First-principles data

formula & space group & system & theory & remark & result \\
\hline
HfNiP & Pnma, orthorhombic & - & DFT (PBE) & - & average volume per atom 13.9 Å3/atom \\
InNbC2 & P6_3mc, hexagonal & ε_biax = -4.5% in the (0001) plane, all other strains zero & DFT (PBEsol) & - & effective mass of electrons 0.34 m_0 \\
CdZnSn2O6 & R3, rhombohedral & biaxial ε_∥ = -1%, (0001) plane & PBE0@PBE & - & calculated VBM–CBM gap 3.46 eV \\
ordered Ge0.125Si0.875 & R3m, rhombohedral & ε = +3% along [0001], all other strain components zero & DFT (PBEsol) & - & mean nearest-neighbour (NN) spacing 2.380 Å; shortest bond length from Si to its first coordination sphere 2.375 Å; distance from silicon to the furthest atom in its first coordination sphere 2.451 Å \\
HfMnGe & P-62m, hexagonal & uniaxial [0001] strain of +1.5% & WC & - & calculated VBM–CBM gap 0.00 eV \\
Al2AsSb & P-4m2 & on the lattice of Ga2AsSb & DFT (PBEsol) & without LO-TO splitting & top zone-centre optical mode 361 1/cm \\
Ti3HfCN3 & Amm2, orthorhombic & biaxial ε_∥ = +0.75%, (100) plane & DFT-LDA & - & near-Fermi-level density of states (DOS, window half-width ≈ 0.2 eV) 0.377 states/eV per atom \\
ZnCdCu2F8 & Cccm, orthorhombic & - & PBE+U & - & highest spin moment of any atom 0.778 μB \\
Hf2MoCN2 & Imm2, orthorhombic & - & PET-OMat-S (machine-learned potential) & without LO-TO splitting & top zone-centre optical mode 659 1/cm \\
famatinite (Cu3SbS4) & - & biaxial ε_∥ = +0.75%, (001) plane & r2SCAN meta-GGA & - & perpendicular strain ε_⊥ along the (001) normal -0.991 % \\
Ga2AlN3 & Immm, orthorhombic & - & optB88-vdW & - & effective mass of electrons 0.28 m_0 \\
CdNi2Br6 & - & two-dimensional crystal, +2% in-plane uniaxial strain perpendicular to the shortest lattice vector & PBE+U & - & ionization potential (IP) 6.70 eV \\